SrSnF6(001) surface (space group Fm-3m), t_film = 8.7 Å; LDA; calculated minimum direct band gap 5.296 eV
Cu4MnSe4(001) surface (space group I-42m), t_film = 5.6 Å; optPBE-vdW; net spin moment 0.33 Bohr magnetons per atom